slab model of the monoclinic ZrO2 (-101) surface (P21/c, free-standing, 8 cation layers), adsorbate density 1 HCl/35 Å² on each face | one-shot HSE06 on r²SCAN+rVV10 orbitals and geometries (remark: this method missed its lab check; sensitive to the arrangement of H; the k-mesh can miss a band edge) | ionization energy from the bulk VBM averaged over both surfaces 8.88 eV
Pca2_1 Hf0.5Zr0.5O2 (001) slab in vacuum (8 cation layers), slab with 2 H2O taken up per side in a 26 Å² cell, c as the polar axis, Hf planes alternating with Zr planes, positive/negative faces defined as cut | one-shot HSE06 on r²SCAN+rVV10 orbitals and geometries (remark: not checked against measurements; the film left that phase as it relaxed, and what it became depends on the search; sensitive to the arrangement of H; the k-mesh can miss a band edge) | ionisation potential at the positive polar surface 5.77 eV | E_vac − E_VBM at the negative polar surface 5.77 eV | EA of the positively polarized surface 0.62 eV | P− surface electron affinity 0.62 eV | calculated electronic band gap (counting any surface states) 5.15 eV